First-principles data

We ran r2SCAN+rVV10 on YbMg2Sb2 [P-3m1] and found that its formation energy from the elements is -0.84 eV per atom.
We ran DFT (r2SCAN) on Fe₃Ge₂ [R3̄m] (remark: metallic, and in good metals electrons carry most of the heat) and found that its bulk-to-shear modulus ratio is 1.87, its longitudinal speed of sound is 5.30 km s⁻¹, its transverse wave speed cT is 2.96 km s⁻¹, its average sound speed v_avg is 3.30 km s⁻¹, its Debye characteristic temperature is 410 K and its κph,min is 1.1 W/m-K.